monoclinic K₂Li₃Br₅ in C2/m, monoclinic, (010) surface, 6.3 Å film
functional: r2SCAN meta-GGA
theoretical E_g^dir: 4.653 eV

tetragonal CoPt₅ in P4/mmm, tetragonal, (101) surface, 10.6 Å film
functional: HSE06 hybrid DFT
remark: doubtful: it includes the strain energy of another functional's geometry
surface energy γ: 1.8 J/m²

rhombohedral RbScIn₂Cl₆ in R3, rhombohedral, neutral In vacancy (site 2 of 2), 30-atom cell
functional: r2SCAN meta-GGA
total spin moment per cell: 1 μB
largest atomic spin magnetic moment: 0.413 μB

monoclinic Co₄Pd₃Pt₂Ni₄ in Cm, monoclinic
functional: DFT (PBEsol)
calculated density: 12.30 g/cm³
⟨d_NN⟩: 2.487 Å
lattice constant a: 13.21 Å
b-axis length: 3.648 Å
c lattice constant: 9.336 Å
β (conventional cell): 134.9 degrees